At the DD-r²SCAN level, the La_Al-Y_Al complex in alpha-alumina in R-3c (in its lowest form at each charge) (remark: not checked against measurements) shows a (1+/0) charge transition level above the VBM of 1.93 eV, a pressure coefficient of ε(+1/0) − EV of 3 meV/GPa and a pressure coefficient of the depth of the (+1/0) charge transition level below the conduction band edge of 47 meV/GPa.
At the DD-r²SCAN level, F_i in alpha-quartz silica in P3_221 (net spin 1 μB at charge 0 and 0 μB at charge -1) shows a (0/1−) charge transition level above the VBM of 3.90 eV and a (0/1−) charge transition level below the CBM of 6.68 eV.
According to HSE06 hybrid DFT, the Bi_Si-V_Si complex in diamond cubic silicon (in its lowest form at each charge) (remark: the spin is unsure) has a (0/1−) charge transition level above the VBM of 0.75 eV, a pressure coefficient of ε(0/-1) − EV of -23 meV/GPa and a pressure coefficient of the depth of the (0/-1) charge transition level below the conduction band edge of 5 meV/GPa.
At the HSE06 hybrid DFT level, the S_O-V_O complex in baddeleyite-type hafnium oxide (in its lowest form at each charge) (remark: its two charges lie on unlike sites or axes; not checked against measurements) shows a (2+/1+) charge transition level above the VBM of 4.33 eV, a pressure coefficient of ε(+2/+1) − EV of -34 meV/GPa and a pressure coefficient of the depth of the (+2/+1) charge transition level below the conduction band edge of 34 meV/GPa.